Calculated properties

Within PBE+D3(BJ), AlBNP [R3m] is found to have a lowest q = 0 optical phonon frequency ν_opt (minus sign if imaginary) of 198.1 1/cm and a one-third of the trace of the high-frequency dielectric tensor of 7.155.
Within SevenNet-l3i5 (machine-learned potential), TaNb₂CN₂ [Cm] is found to have a lowest q = 0 optical phonon frequency ν_opt (minus sign if imaginary) of 141.5 1/cm.
GaAlPSb [Pmm2] was studied in PBE, where its lowest q = 0 optical phonon frequency ν_opt (minus sign if imaginary) equals 75.90 1/cm.
In2AsSb [P-4m2] was studied in PBE+D4, where its lowest q = 0 optical phonon frequency ν_opt (minus sign if imaginary) equals 38.44 1/cm.